MgAs2S6 (space group C2/m); MACE-MPA-0 (machine-learned potential); bulk modulus B0: 16 GPa
SrAu2As2 (space group I4/mmm, no. 139), lattice parameters set to SrPd2As2 values; BLYP; density of states N(E) averaged over approximately EF ± 0.2 eV: 0.369 states/eV per atom
ordered NaIn0.5Ga0.5S2 (space group I-4, no. 82), lattice parameters set to Na2InGaSe4 values; DFT-PBEsol (remark: without LO-TO splitting); maximum zone-center phonon frequency (no LO-TO splitting): 313 cm^-1
Ti2WCu (space group P4/mmm); r2SCAN-L; density of states N(E) averaged over approximately EF ± 0.2 eV: 1.012 states/eV per atom; mean Fermi speed: 3.199 10⁵ m/s
Cu2HgGeS2Te2 (space group C2), +2% biaxial strain in the (010) plane; PET-OMat-S (machine-learned potential); lowest ω_opt(Γ) (< 0 if imaginary): 37.94 cm^-1
Fe4Al3 (space group I4/mmm, no. 139), +4.5% [001] uniaxial strain, lateral dimensions fixed; DFT-PBEsol; lowest ω_opt(Γ) (< 0 if imaginary): 112.5 cm^-1
LiNCO (space group R-3); DFT-PBEsol; calculated band gap: 4.95 eV
Mn2CoZn (space group P4mm); WC; calculated band gap: 0.00 eV